Mo growth on the Mo(110) surface by thermal ALD with Mo(acac)3/O2/H2 cycles, doses: 10 Pa for 2 s then 100 Pa for 10 s then 100 Pa for 10 s, with 5 s purges, acac: acetylacetonate
functional: a mean-field microkinetic model on RPBE//rev-vdW-DF2 (worse than guessing on published processes)
remark: this model missed its lab check; the precursor already loosens a ligand as it lands; the model has no sink for the precursor's carbon, so any that stays limits growth; no sign that the precursor is stable; saturation is unsure, as dense layers rebuild the surface
ALD window upper limit (scan range 50–400 °C): 400 °C

loss of a C atom from CCN* to the Al/Ir-terminated IrAl(110) surface, leaving CN* + C*
functional: RPBE//rev-vdW-DF2
remark: not checked against measurements
reaction energy for separately adsorbed reactants and products: 0.32 eV

oxygen–strontium neutral-atom pair in isolation, state: lowest found, energy reference: free atoms
functional: scalar-relativistic ωB97M-V
remark: not checked against measurements
interaction energy ΔE_int at 1.6 Å: -2.433 eV

amorphous Al2O3 layer between Mo(110) electrodes, at interface 2
functional: LAK
remark: one small model of the interface; the same calculation in HSE06 failed its lab check on electron barriers
hole barrier height from the Fermi level to the oxide VBM: 3.03 eV

hydrogen interstitial close to the amorphous HfO2/amorphous Al2O3 interface, depth of 1.9 Å in amorphous Al2O3 from interface 2, 1 O neighbor(s) in charge state +1, 2 Hf neighbor(s) in charge state -1
functional: DFT-HSE06
remark: one site in one model; the H stays a proton, with its electrons on the stack's own atoms; its depth differs with its charge; this method missed its lab check
effective correlation energy U for defect charge q = 0: -2.00 eV

reaction Ru(EtCp)* → Ru(cyclo[C(CHCH3)CHCHCHCH])* + H* on Al-terminated RuAl(100)
functional: harmonic transition-state theory on optB88-vdW//rev-vdW-DF2
remark: the same calculation in rev-vdW-DF2 missed its lab check on barriers
lg(k_fwd/s⁻¹) at 200 °C: 1.9
lg(k_fwd/s⁻¹) at 300 °C: 3.8
lg(k_fwd/s⁻¹) at 400 °C: 5.2
lg(k_rev/s⁻¹) at 300 °C, site-normalised, unit coverages: 8.1

single germanium solute atom on a substitutional site 2.2 Å below the (111) surface of rhodium
functional: r2SCAN+rVV10 on rescaled rev-vdW-DF2 geometries
remark: the same calculation in rev-vdW-DF2 missed its lab check on pure metals; the slab may have a lower magnetic state
reaction energy ΔE for host + Ge(s) → Ge-substituted host + Rh(s): -0.99 eV
seg. energy (ref. like site at depth 4.3 Å, negative favors this site): -0.34 eV

AlN (aluminum nitride), migration of the B_{Al}–V_{Al} pair, path: the lowest for long-range travel within one plane, charge -3
functional: DFT-r2SCAN
remark: a rival form or path lies close; not checked against measurements
ΔV_m (> 0 if the migration barrier rises under compression): 0.8 Å³
strain derivative of the migration barrier for biaxial strain in the (001) plane (tensile positive): 27 meV/%
min. dE_m/dε over orientations (uniaxial stress ∥ [100], tensile ε > 0): -41 meV/%
maximum strain derivative of the migration barrier over orientations, uniaxial stress along [100] (tensile strain positive): 39 meV/%

CuAl2 (copper dialuminide) (space group No. 140), boron-for-copper substitution
functional: r2SCAN + defect scattering theory
remark: not checked against measurements
average residual resistivity per at.% over crystal directions, dilute limit: 3.10 μΩ cm per at.%
a-axis residual resistivity per atomic percent in the dilute limit: 3.29 μΩ cm per at.%
dilute-limit defect resistivity per at.% for current along c: 2.74 μΩ cm per at.%

polar orthorhombic ZrO2 (space group 29) with cation-site Ba at 9.38% and compensating O vacancies on 4.69% of the O sublattice, at zero stress, single quasirandom Zr29Ba3O61 supercell without domain walls, tensor axes: 1 long axis, 3 along P (P = 0 in fluorite)
functional: DFT (LDA)
remark: not checked against measurements; the polar phase is strongly distorted
elastic constant C44: 71 GPa
elastic constant C55: 43 GPa
elastic constant C66: 59 GPa

O-enriched TiN(001)/monoclinic ZrO2(010)/TiN(001) heterostructure (O excess of 5.5 nm⁻²), Ti atom (bonded to 1 O at 1.76 Å and 5 N at 2.04 to 2.31 Å; bonded to the added O; in the electrode's outer plane) at interstitial O (1.8 Å into the monoclinic ZrO2(010) from the electrode's outer plane) in a stack
functional: LAK ΔSCF on r2SCAN geometries
remark: atoms' shifts narrowly missed their lab check; one small model of the interface; includes a wider rearrangement of the stack
Ti 2p binding energy shift with respect to the same atom without the defect: -0.14 eV

VC (space group Fm-3m), H trapped at a vacancy of C, H next to 6 V
functional: DFT-r2SCAN
remark: run without spin, though r2SCAN would give the crystal moments; rough, from a coarse k-mesh
V_rel: -0.2 Å³

polar orthorhombic HfO2 (space group 29) with cation-site Sr at 6.25% and compensating O vacancies on 3.12% of the O sublattice, (111) film, in-plane biaxial strain -2%, a single quasi-random Hf30Sr2O62 configuration
functional: DFT (LDA)
remark: not checked against measurements
direction-averaged clamped-strain static permittivity: 22.1
out-of-plane static dielectric constant at fixed strain: 24.8
average ion-clamped dielectric constant ε_∞: 5.04
static dielectric constant for E ∥ a (long axis), clamped cell: 19.1
clamped static relative permittivity along b: 21.5
low-frequency dielectric constant along [001], the polar axis, at constant strain: 25.8

bare (0001) face of ruthenium, reaction CHO2* + H2O → HCOOH + OH* at a full inhibitor layer of HCOOH (bound by HCOOH → CHO2* + ½ H2; 7.6 per nm²), at a gas pressure of 10 Pa, in a 1.57 nm² simulation cell
functional: transition-state theory on rev-vdW-DF2//r2SCAN+rVV10
remark: r2SCAN+rVV10 missed its lab check on layers' densities and losses; other bonds change too
log k_b (base 10, backward reaction, s⁻¹) at 250 °C: 3.2
Arrhenius desorption energy E_des of the gaseous product, T = 250 °C: 0.78 eV
log10 of the first-order rate constant for desorption of the gaseous product in s⁻¹ at 250 °C: 12.1

adsorbate-free amorphous HfO2, reaction Hf(CF3COO)3* + CF3COOH(g) → Hf(CF3COO)4* + H* (on O) at a top Hf atom (originally bonded to 5 O), 1.19 nm² surface cell
functional: HSE06-D3(BJ)//r2SCAN+rVV10
remark: not checked against measurements; a state may be metastable; crowded by its periodic images; one patch of a glass that a learned potential made
reaction energy of ligand uptake: -1.10 eV

[Zn(H2O)6]²⁺ + H2PO2⁻ = [Zn(H2PO2)(H2O)5]⁺ + H2O (aqueous), ligand, in any protonation state: hypophosphite
functional: PBE0-D3(BJ)/SMD//B3LYP-D4 with 12 explicit outer waters
remark: the same calculation in ωB97M-V/SMD missed its lab check; the method's mean absolute error on like measurements is 2.2 log units
log K for binding at 25 °C: 1.3